Computed values

compound & symmetry & theory & T$_c$ using a Morel–Anderson pseudopotential μ* of 0.10 [K] & T$_c$ using a Morel–Anderson pseudopotential μ* of 0.16 [K] \\
\hline
D024 TiPd3 & P63/mmc & r²SCAN & 0.00 & 0.00 \\
MgAgAu$_2$ & I4/mmm & r²SCAN & 0.00 & 0.00 \\
SrNi2Si & Pmmn & r²SCAN & 0.00 & 0.00 \\
Ca$_2$MgPd$_2$ & Immm & r²SCAN & 0.00 & 0.00 \\
YPtIn & P-62m & PBEsol+SOC & 1.7 & 0.53 \\
HfSiSe & P4/nmm & PBEsol+SOC & 0.00 & 0.00 \\
Sc2PtAuGe2 & P3m1 & PBEsol+SOC & 0.00 & 0.00 \\
Ni5Ge3 & C2/c & GGA-PBEsol & 0.28 & 0.00 \\